[r2SCAN meta-GGA] Y3MgAgAu2Ga2 in Amm2: nearest neighbours (Ag–Ga) = 2.72 Å, nearest neighbours (Mg–Ag) = 2.73 Å, nearest neighbours (Au–Ga) = 2.85 Å, nearest neighbours (Y–Ag) = 2.98 Å, nearest neighbours (Y–Au) = 2.99 Å
[r2SCAN meta-GGA] Ba6Au3N2 in I4/mmm: nearest neighbours (Ba–N) = 2.40 Å, nearest neighbours (Ba–Au) = 3.47 Å